Calculated properties

formula; symmetry; theory; result
CmF3; P63/mmc; r2SCAN meta-GGA; volume 12.9 Å³ per atom
Ag2TaBr8; P2/m; r²SCAN+rVV10; "interband ε2 (3 eV) 3.2; interband ε2 (5 eV) 1.3"
C₁₀H₁₀N₄; P2₁2₁2, orthorhombic; r²SCAN+rVV10; "electron density of states mass 6.8 m_e; effective density of conduction states at 300 K 4.5e+20 per cm³; distance to the next conduction band 0.00 eV; hole mass 1.9 m_e; hole density of states mass 2.6 m_e; effective density of valence states at 300 K 1e+20 per cm³"
RaPtTeO₆; P312, trigonal; r²SCAN shifted to the HSE06 gap; "refractive index at 589 nm (across c) 2.09; refractive index at 589 nm (along c) 1.94"